formula & case & functional & remark & trap energy E$_T$ − E$_V$ for the +1/0 transition, with respect to the a-La$_2$O$_3$ valence band [eV] & trap energy E$_T$ − E$_V$ for the 0/-1 transition, with respect to the a-La$_2$O$_3$ valence band [eV] \\
\hline
an O vacancy near the interface of amorphous La2O3 on amorphous SiO2 & 2.4 Å into the amorphous La2O3 from interface 1 & HISS & one site in one model; the glass itself may hold the carrier; the same calculation in HSE06 missed its lab check & 4.38 & 4.86 \\